Calculated properties

WC gives the hexagonal ordered LaAs₀.₅Sb₀.₅ (112̄0) surface (space group P6₃/mmc, No. 194) (t_film = 8.8 Å) (remark: doubtful: it includes the strain energy of another functional's geometry) a surface energy of 0.96 J/m².
HSE06 gives the cubic RhMgSb (110) surface (space group F4̄3m, No. 216) (t_film = 8.7 Å) (remark: doubtful: it includes the strain energy of another functional's geometry) a surface energy of 0.99 J/m².
MACE-MPA-0+D3(BJ) (machine-learned potential) predicts that the (100) surface of Ag2ZnSiO4 (space group I-4) (7.4 Å film) has a surface energy of 1.05 J/m².
MS-PBEl predicts that the hexagonal Au₂Sb (112̄0) surface (space group P6₃/mmc, No. 194) (t_film = 10.4 Å) (remark: doubtful: it includes the strain energy of another functional's geometry) has a surface energy of 0.76 J/m².
PBEsol predicts that the (10-10) surface of TiPdAl (space group P63/mmc) (15.4 Å film) has a surface energy of 2.16 J/m².
SevenNet-l3i5 (machine-learned potential) gives the monoclinic InAuPd₄ (010) surface (space group C2/m, No. 12) (t_film = 5.9 Å) a surface energy of 1.28 J/m².
PET-OMat-S (machine-learned potential) gives the tetragonal AlCr₄ (110) surface (space group I4/m, No. 87) (t_film = 13.6 Å) a surface energy of 3.28 J/m².
PBEsol gives the orthorhombic GeS₂ (010) surface (space group Fdd2, No. 43) (t_film = 15.0 Å) a surface energy of 0.26 J/m².
r2SCAN predicts that the tetragonal Al₄CuCo₂ (101) surface (space group I4/mmm, No. 139) (t_film = 11.0 Å) has a surface energy of 1.52 J/m².
r2SCAN predicts that the orthorhombic IrYSi (010) surface (space group Pnma, No. 62) (t_film = 4.2 Å) has a surface energy of 1.64 J/m².
HSE06 predicts that the hexagonal NiMg₂Si (101̄0) surface (space group P6₃/mmc, No. 194) (t_film = 7.1 Å) (remark: doubtful: it includes the strain energy of another functional's geometry) has a surface energy of 1.42 J/m².
PBEsol gives the tetragonal TaHfC₂ (001) surface (space group P4/nmm, No. 129) (t_film = 9.0 Å) a surface energy of 1.92 J/m².
LDA predicts that the tetragonal AlCd₂AgSe₄ (100) surface (space group I4̄2m, No. 121) (t_film = 12.0 Å) (remark: doubtful: it includes the strain energy of another functional's geometry) has a surface energy of 0.67 J/m².
HSE12s predicts that the tetragonal ordered W₀.₆₂₅Mo₀.₃₇₅ (110) surface (space group P4/mmm, No. 123) (t_film = 4.4 Å) (remark: doubtful: it includes the strain energy of another functional's geometry) has a surface energy of 3.46 J/m².
PET-MAD-S 1.6+D3(BJ) (machine-learned potential) predicts that the monoclinic BeMgSe₂ (010) surface (space group Cm, No. 8) (t_film = 9.6 Å) has a surface energy of 0.60 J/m².
MACE-MPA-0 (machine-learned potential) gives the orthorhombic RhTaP (010) surface (space group Pnma, No. 62) (t_film = 5.6 Å) a surface energy of 1.91 J/m².
HSE06 gives the tetragonal Pt₄CoV₅ (110) surface (space group P4/mmm, No. 123) (t_film = 7.5 Å) (remark: doubtful: it includes the strain energy of another functional's geometry) a surface energy of 2.89 J/m².
PBEsol predicts that the tetragonal Al₅Ni₄Ta (110) surface (space group P4/mmm, No. 123) (t_film = 8.0 Å) has a surface energy of 1.96 J/m².
SevenNet-l3i5 (machine-learned potential) predicts that the monoclinic ordered Hf₀.₅Ti₀.₅Ni (100) surface (space group P2₁/m, No. 11) (t_film = 9.5 Å) has a surface energy of 1.48 J/m².
MACE-MPA-0 (machine-learned potential) gives the (100) surface of Ru2CuAl6 (space group C2/m) (16.7 Å film) a surface energy of 1.38 J/m².
WC predicts that the tetragonal ordered Ta₀.₂Nb₀.₈Mn (101) surface (space group P4/mmm, No. 123) (t_film = 5.9 Å) (remark: doubtful: it includes the strain energy of another functional's geometry) has a surface energy of 3.60 J/m².
r2SCAN predicts that the tetragonal Al₄Zn₄Mg₅ (101) surface (space group I4/m, No. 87) (t_film = 7.6 Å) has a surface energy of 0.89 J/m².
PBEsol gives the orthorhombic Ag₂S (001) surface (space group P2₁2₁2₁, No. 19) (t_film = 7.1 Å) a surface energy of 0.28 J/m².
SevenNet-l3i5 (machine-learned potential) predicts that the monoclinic Nb₂ScO₆ (010) surface (space group P2₁/c, No. 14) (t_film = 9.5 Å) has a surface energy of 0.77 J/m².
PBEsol predicts that the triclinic CuMn₂As₂O₈ (001) surface (space group P1̄, No. 2) (t_film = 12.3 Å) has a surface energy of 0.37 J/m².
HSE06 predicts that the (100) surface of SrCa5Zn6 (space group Cmmm) (7.8 Å film) (remark: doubtful: it includes the strain energy of another functional's geometry) has a surface energy of 0.68 J/m².
PBEsol predicts that the tetragonal AlLiH₄ (001) surface (space group I4₁/a, No. 88) (t_film = 5.2 Å) has a surface energy of 0.24 J/m².
rMS-RPBEl predicts that the trigonal AlPd₆La₂ (101̄0) surface (space group P3̄m1, No. 164) (t_film = 19.8 Å) (remark: doubtful: it includes the strain energy of another functional's geometry) has a surface energy of 1.23 J/m².
r2SCAN predicts that the (100) surface of MgPtIn (space group I4mm) (13.9 Å film) has a surface energy of 1.19 J/m².
LDA gives the (10-10) surface of CoNi2Ga6 (space group P-3m1) (13.8 Å film) (remark: doubtful: it includes the strain energy of another functional's geometry) a surface energy of 1.77 J/m².
OFR2 predicts that the (0001) surface of Co2Sn3 (space group P63/mmc) (12.6 Å film) (remark: doubtful: it includes the strain energy of another functional's geometry) has a surface energy of 0.85 J/m².
LDA gives the (11-20) surface of NaSe (space group P63/mmc) (11.6 Å film) (remark: doubtful: it includes the strain energy of another functional's geometry) a surface energy of 0.45 J/m².